- Bi2Te2Se, sheet, -0.8% biaxial strain in its plane: PBE0@PBE computed smallest valence-to-conduction band gap at the same k-point 2.292 eV
- Ba2InTaO6 (space group P4/mmm), -1% biaxial strain in the (110) plane: HSE06@PBE computed smallest valence-to-conduction band gap at the same k-point 3.766 eV